Simulation summary

α-quartz SiO2(10-10) with 7.6 vicinal silanols per nm², after adsorbing 1.5 HCl per nm², lateral cell area of 1.31 nm² / r2SCAN+rVV10 / avg. Bader partial charge, added Cl on 1 H -0.46 e / ⟨d(Cl–H)⟩ for added Cl bonded to 1 H 1.341 Å
amorphous Si2N2O (1.7 NH2, 3.4 OH, 3.4 NH per nm²) with 3.4 HCl per nm² adsorbed, lateral cell area of 1.18 nm² / r2SCAN+rVV10 (remark: a rebuilt layer, which a real surface needn't reach; one patch of a glass that a learned potential made; the starting surface has a lower form) / mean Bader charge (added Cl held by hydrogen bonds alone) -0.74 e
a rearranged form of bare β-Si3N4(0001), after replacing 4.0 N per nm² by 3 Br each, 1.50 nm² cell / r2SCAN+rVV10 (remark: a rebuilt layer, which a real surface needn't reach) / avg. Bader partial charge, added Br on 1 Si -0.70 e / ⟨d(Br–Si)⟩ for added Br bonded to 1 Si 2.197 Å
initially clean TiO2-ended tetragonal SrTiO3(001) slab in which 9.9 O nm⁻² have each been replaced by 2 F, lateral cell area of 1.21 nm² / r2SCAN+rVV10 (remark: a rebuilt layer, which a real surface needn't reach; the slab may be too thin) / mean Bader charge (added F bonded to 2 Sr and 1 Ti, with at least one of those over 0.6 Å above it) -0.76 e / mean F-Ti bond length (added F bonded to 2 Sr and 1 Ti, with at least one of those over 0.6 Å above it) 1.912 Å / mean F-Sr bond length (added F bonded to 2 Sr and 1 Ti, with at least one of those over 0.6 Å above it) 2.569 Å